At the r2SCAN level, cubic AlSc in Pm-3m, #221 (remark: not checked against measurements) shows a bulk ballistic conductance per unit area along [110] at 300 K of 0.387 ×10¹⁵ S/m².
At the RPBE level, Cr at the Ir(111)/α-quartz SiO2(0001) coincidence interface with O-terminated SiO2 (A = 0.83 nm² per solute, coincidence lattice of 13:4 surface meshes, azimuthal rotation 13.9°, SiO2 strained by -0.4% and -0.4%) (remark: the same calculation in r2SCAN missed its lab check; an idealized interface, with no sites tried inside the SiO2; the partner has distorted; the fracture surfaces are metastable; the bare oxygen-rich face may have a lower form) shows a ΔW_sep per solute atom (Rice-Wang), solute on the Ir fracture surface, negative for embrittlement of 0.60 eV.